formula, space group, case, method, remark, result
BaYCuSe3, P2_1/m, -, DFT-r2SCAN, doubtful, hole mass (harmonic mean over directions) 0.919 m_e
Pb4SeTe2S, Cmmm, -, DFT-r2SCAN, doubtful, hole mass (harmonic mean over directions) 0.107 m_e
CsPdO6I, P312, -, HSE12+SOC, doubtful, hole mass (harmonic mean over directions) 2.755 m_e
CsIF6, R-3, -, HISS, doubtful, hole mass (harmonic mean over directions) 4.242 m_e
Mg2Zn3S4Se, Cm, -, r2SCAN+D3(BJ)-ATM+SOC, -, hole mass (harmonic mean over directions) 0.506 m_e
BeAg2SiSe4, I-4, -, DFT-r2SCAN, doubtful, hole mass (harmonic mean over directions) 0.476 m_e
Ti2Pt2GaSb, I-42d, -, TASK, -, hole mass (harmonic mean over directions) 0.711 m_e
Ga4B2N4AsP, Cm, -, DFT-PBEsol, doubtful, hole mass (harmonic mean over directions) 0.297 m_e
ScBi3Se6, P2_1/m, -, DFT (LDA), -, hole mass (harmonic mean over directions) 0.833 m_e
Hg2MgZnSe4, I-4, -, DFT-PBEsol, -, hole mass (harmonic mean over directions) 0.121 m_e; shear modulus (Hill average) 17.19 GPa; Young's modulus (Hill average) 46.58 GPa; highest zone-centre vibration of the computed cell 286.4 cm⁻¹; energy of mixing from HgZnSe2 and HgMgSe2 in the I-42d structure 2.325 meV/atom; Poisson's ratio (Hill average) 0.354
Mg2GeSi2O8, C2/m, -, DFT-PBEsol, doubtful, hole mass (harmonic mean over directions) 5.994 m_e
Tl2CdGeS4, I-42m, -, DFT (LDA), -, hole mass (harmonic mean over directions) 0.857 m_e
Ca3Y3AsP2S3, Cm, -, DFT-r2SCAN, -, hole mass (harmonic mean over directions) 0.456 m_e; shear modulus (Hill average) 48.93 GPa; Young's modulus (Hill average) 118.7 GPa; energy of mixing from CaYAsS and CaYPS in the R3m structure 1.013 meV/atom; Poisson's ratio (Hill average) 0.213; longitudinal speed of sound in a polycrystal 6.082 km/s
Hf3SnS8, P2/m, "sheet, 2 layers", HLE16, -, hole mass (harmonic mean over directions) 0.526 m_e
Sc5AgSe6S2, R3m, -, N12, -, hole mass (harmonic mean over directions) 1.673 m_e; energy of mixing from Sc5AgS8 and Sc5AgSe8 in the F-43m structure 3.263 meV/atom
BaAg2SnS3Se, P1, -, DFT-r2SCAN, -, hole mass (harmonic mean over directions) 0.444 m_e
Hf3ZrS2Se6, Pm, "2D sheet, 2 layers thick", TPSS, -, hole mass (harmonic mean over directions) 0.193 m_e
LaAuAsH, P3m1, -, v2-sregTM, -, hole mass (harmonic mean over directions) 0.154 m_e
Be2HgZnTeSe3, Cm, -, DFT-r2SCAN, -, hole mass (harmonic mean over directions) 0.341 m_e; energy of mixing from Be2HgZnTe4 and Be2HgZnSe4 in the P3m1 structure 33.77 meV/atom
CaMgP2Te5Se, P1, -, r2SCAN+D3(BJ), doubtful, hole mass (harmonic mean over directions) 0.861 m_e
SrPb2F6, Immm, -, DFT-r2SCAN, doubtful, hole mass (harmonic mean over directions) 3.293 m_e
PbCdI4, C2/m, "2D sheet, 2 layers thick", r2SCAN+D3(BJ), -, hole mass (harmonic mean over directions) 0.825 m_e
Zn3STe2, Imm2, -, HISS, doubtful, hole mass (harmonic mean over directions) 0.289 m_e
CaSnP2O8, C2/m, -, DFT-PBEsol, -, hole mass (harmonic mean over directions) 1.968 m_e; median energy of the optical transitions 10.80 eV
Cd3Hg2S5, Imm2, -, HLE17, -, hole mass (harmonic mean over directions) 0.404 m_e
TlHCl2, P2_1/m, -, r2SCAN+rVV10, -, hole mass (harmonic mean over directions) 0.938 m_e
Na2ZnSnS4, I-42m, -, HSEsol, doubtful, hole mass (harmonic mean over directions) 1.517 m_e
LiCuAlGaSe4, I-4, -, PBEsol+U, doubtful, hole mass (harmonic mean over directions) 0.404 m_e
ordered MoS1.5Te0.5, C2/m, -, rVV10, -, hole mass (harmonic mean over directions) 1.003 m_e; shear modulus (Hill average) 29.78 GPa; Young's modulus (Hill average) 74.56 GPa; Poisson's ratio (Hill average) 0.252
BiI2Br, P1, -, PBEsol+D3, -, hole mass (harmonic mean over directions) 1.080 m_e
Ge2SnSiO8, Imm2, -, TASK, -, hole mass (harmonic mean over directions) 1.348 m_e
Sc2Se2Te, Immm, -, DFT-PBEsol, -, hole mass (harmonic mean over directions) 0.212 m_e; shear modulus (Hill average) 30.00 GPa; Young's modulus (Hill average) 73.73 GPa; Poisson's ratio (Hill average) 0.229; longitudinal speed of sound in a polycrystal 4.202 km/s